DFT results

Co4Si [I4/m, tetragonal] / HSE / formation energy: -0.31 eV per atom
AlGeMn [I4mm, tetragonal] / WC / formation energy: -0.24 eV per atom
CaFeGe2Mn [I-4m2, tetragonal] / r²SCAN / formation energy: -0.36 eV per atom
CeScSi [I4/mmm, tetragonal] / r²SCAN (remark: doubtful: the cell isn't fully relaxed) / formation energy: -0.64 eV per atom
HfTi2B6 [P6/mmm] / MACE-MPA-0 (machine-learned potential) / formation energy: -1.03 eV per atom
IrLiPbZr [F-43m, cubic] / WC / formation energy: -0.52 eV per atom
Co5IrTa2 [Amm2, orthorhombic] / HSE / formation energy: 0.09 eV per atom
MoNb3Ru2 [Cmmm, orthorhombic] / PET-MAD-S 1.6 (machine-learned potential) / formation energy: -0.29 eV per atom